Simulation summary

compound	case	method	remark	result
bare (100) face of TiN	H2 adsorbed on a full inhibitor layer of diethyl sulfide (bound by Et2S → C2H5S* + C2H5*; 2.2 per nm²), cell footprint 1.78 nm²	r2SCAN+rVV10	-	minimum H(molecule)–Ti(surface) distance 2.20 Å; net QTAIM (Bader) charge of the adsorbed species -0.02 e
clean cobalt (0001) surface	reaction C2H3O2* + H2 → AcOH + H* at a full inhibitor layer of acetic acid (bound by AcOH → C2H3O2* + ½ H2; 6.8 per nm²), supercell area 1.47 nm², p_gas = 10 Pa	transition-state theory on r2SCAN+rVV10	this method missed its lab check on layers' densities and losses; includes a rearrangement of the surface	Arrhenius activation energy at 250 °C, relative to the adsorbed state 0.16 eV; log10 of the first-order pre-exponential factor for reaction of the adsorbed species in s⁻¹ at 250 °C 13.1; log10(k/s⁻¹) from the adsorbed state at 250 °C 11.6
amorphous MoO3 with 4.1 OH per nm² (a model of molybdenum's native oxide)	reaction [C4H10O3P]* + Ru(tmm)(CO)3 → [C4H10O3P]Ru(tmm)(CO)2* + CO (Ru(tmm)(CO)3 = tricarbonyl(trimethylenemethane)ruthenium) at a full inhibitor layer of butylphosphonic acid (bound by BuPO3H2 + OH* → PC4H10O3* + H2O; 3.4 per nm²), 1.46 nm² cell	rev-vdW-DF2//r2SCAN+rVV10	not checked against measurements; one patch of a glass that a learned potential made	ΔE_rxn (separated reactants → adsorbed products) 1.10 eV; ΔE_rxn (separated reactants → separated products) 1.20 eV
OH-terminated a-WO3 (4.1 OH/nm²) as a model for tungsten native oxide	reaction MoCl5 → MoCl4* + Cl* at a full inhibitor layer of acetic acid (bound by AcOH + OH* → C2H3O2* + H2O; 3.4 per nm²), supercell area 1.46 nm², p_gas = 10 Pa	transition-state theory on rev-vdW-DF2//r2SCAN+rVV10	not checked against measurements; one patch of a glass that a learned potential made; with estimated vibrations	Arrhenius activation energy at 400 °C, relative to the adsorbed state 0.52 eV; log10(k/s⁻¹) from the adsorbed state at 400 °C 9.3; log10 of the reverse rate constant in s⁻¹ at 400 °C 6.9; lg(r_f / s⁻¹) per site, reverse reaction excluded, T = 400 °C 1.5